| Compound | Symmetry | Method | Formation energy [eV per atom] |
|---|---|---|---|
| Tl₂Te₅ | No. 87 | DFT (PBEsol) | 0.0 |